DFT results

Calculations on Li2BaI4 (C2/m) with GW (G0W0@r²SCAN) yield a calculated band gap of 6.34 eV.

Calculations on RbAuF4 (Immm) with DSH+SOC yield a calculated band gap of 7.75 eV.

With B1WC, we obtain for Al₂CaO₄ (P2₁/m) (+2.4% uniaxial strain along [100]) a calculated band gap of 6.61 eV.

In experiments on Li3N (P6/mmm), the band gap is 2.2 eV (300 K). With B1WC, we obtain for β-Li₃N (P6₃/mmc) a calculated band gap of 2.36 eV.

Calculations on Al₅Ga₂P₇ (R3m) (on the lattice of Ga2Al5As7) with DD-RSH-CAM+SOC yield a calculated band gap of 2.39 eV.

With LDA+SOC, we obtain for AgPtZn₂ (P4/mmm) a calculated band gap of 0.00 eV.

In the lab, unstrained TaSe2 (phase not stated) shows a band gap of 0 eV (a metal, no gap). With rVV10, we obtain for TaSe₂ (R-3m) (+3% biaxial strain in the (0001) plane) a calculated band gap of 0.00 eV.

Calculations on Zn₃MgSeS₂Te (Amm2) with HSE06 hybrid DFT yield a calculated band gap of 2.09 eV.

Calculations on Al₄ZnSi (I4₁/amd) with LAK yield a calculated band gap of 0.00 eV.

Calculations on TiSrSb (I4/mmm) (+1% biaxial strain in the (110) plane, other dimensions held) with r²SCAN+SOC yield a calculated band gap of 0.00 eV.

Calculations on BiNiLa (F-43m) (+3.6% shear strain between [001] and [110]) with r2SCAN meta-GGA yield a calculated band gap of 0.45 eV.

With TPSSh, we obtain for ordered AlAs₀.₅Sb₀.₅ (R3m) (+2% uniaxial strain along [0001]) a calculated band gap of 1.13 eV.

With DFT (PBEsol), we obtain for ZnMg₃RbPAs₂ (Pmm2) (on the lattice of CsMg3ZnPAs2) a calculated band gap of 1.01 eV.

With HISS, we obtain for TaPt2S3TeSe2 (Cm) a calculated band gap of 0.00 eV.

With HSE06 hybrid DFT, we obtain for GaAl3SbAs3 (Pmm2) a calculated band gap of 1.39 eV.

Calculations on Ag4C2S5O (P1) with HSE06 hybrid DFT yield a calculated band gap of 1.47 eV.

Calculations on GaInSSe₂ (Cc) (-1.5% biaxial strain in the (010) plane) with HSE06 hybrid DFT yield a calculated band gap of 2.11 eV.

With HSE12s, we obtain for Ir3Te8 (R-3) a calculated band gap of 0.00 eV.

With HSE06 hybrid DFT, we obtain for NiZn₅O₆ (C2/m) (+1.5% shear strain between [100] and [010]) a calculated band gap of 2.68 eV.

Calculations on GaScAl (P6₃/mmc) with HSE06 hybrid DFT yield a calculated band gap of 0.00 eV.

With HSE06 hybrid DFT, we obtain for La₃Ca₃AsP₂S₃ (Cm) a calculated band gap of 1.39 eV.

With TPSSh, we obtain for GaInAs₂O₈ (P-1) a calculated band gap of 2.03 eV.

With DFT (PBEsol), we obtain for BaPt (P6₃/mmc) a calculated band gap of 0.00 eV.

With revTPSS, we obtain for ordered Mg₀.₆Cd₀.₄O (Immm) a calculated band gap of 1.36 eV.